DFT results

* RbH4VO2F4 [C2/c], neutral H vacancy (site 1 of 2), 24-atom cell: r²SCAN mean outward shift of the defect site's first shell of neighbours 0.240 Å, largest shift of a host atom 0.361 Å
* Pb4SSe2Te [Cmmm], neutral Se vacancy, 32-atom cell: r²SCAN mean outward shift of the defect site's first shell of neighbours -0.057 Å, largest shift of a host atom 0.138 Å
* Sr2Fe2OS2F2 [I4/mmm], neutral O vacancy, 36-atom cell: GGA-PBEsol mean outward shift of the defect site's first shell of neighbours -0.187 Å, largest shift of a host atom 0.187 Å
* CaZn4Si3 [P4/mmm], neutral Si vacancy (8-fold site), 32-atom cell: r²SCAN mean outward shift of the defect site's first shell of neighbours -0.175 Å, largest shift of a host atom 0.177 Å
* PbFCl-type bismuthyl bromide, neutral Va_Br, 24 atoms per supercell: r2SCAN+D3(BJ) mean outward shift of the defect site's first shell of neighbours -0.009 Å, largest shift of a host atom 0.051 Å
* tetragonal Nb2VPd9 [P4/mmm], neutral Va_Nb, 24 atoms per supercell: r²SCAN mean outward shift of the defect site's first shell of neighbours 0.007 Å, largest shift of a host atom 0.234 Å
* Ni2AuZn [P4/mmm], neutral Au-on-Zn antisite, 32-atom cell: r²SCAN mean outward shift of the defect site's first shell of neighbours 0.053 Å, largest shift of a host atom 0.068 Å
* trigonal SnPtS4 [P3m1], neutral Va_Pt, 24 atoms per supercell: rev-vdW-DF2 mean outward shift of the defect site's first shell of neighbours -0.133 Å, largest shift of a host atom 0.840 Å
* orthorhombic Ga3PAs2 [C222_1], neutral As_P, 24 atoms per supercell: r²SCAN mean outward shift of the defect site's first shell of neighbours 0.057 Å, largest shift of a host atom 0.059 Å
* orthorhombic Ga6As5Sb [Pmm2], neutral Va_As (site 2 of 3), 24 atoms per supercell: r²SCAN mean outward shift of the defect site's first shell of neighbours -0.223 Å, largest shift of a host atom 0.629 Å
* rock-salt silver(I) bromide, neutral Va_Ag, 32 atoms per supercell: r²SCAN mean outward shift of the defect site's first shell of neighbours 0.072 Å, largest shift of a host atom 0.072 Å
* Co2NiCu5 [Pmm2], neutral Ni vacancy, 32-atom cell: GGA-PBEsol mean outward shift of the defect site's first shell of neighbours -0.017 Å, largest shift of a host atom 0.032 Å
* La2YSn [P4/mmm], neutral Y vacancy, 32-atom cell: r²SCAN mean outward shift of the defect site's first shell of neighbours -0.102 Å, largest shift of a host atom 0.235 Å
* trigonal CrHfCN [P3m1], neutral Va_C (site 2 of 3), 48 atoms per supercell: r²SCAN mean outward shift of the defect site's first shell of neighbours 0.057 Å, largest shift of a host atom 0.110 Å
* orthorhombic Mg14GaSn [Amm2], neutral Va_Mg (site 5 of 7), 32 atoms per supercell: r²SCAN mean outward shift of the defect site's first shell of neighbours -0.040 Å, largest shift of a host atom 0.100 Å
* SnGe6Se3Te4 [Cm], neutral Ge-on-Se antisite (site 1 of 3), 56-atom cell: r²SCAN mean outward shift of the defect site's first shell of neighbours -0.143 Å, largest shift of a host atom 0.247 Å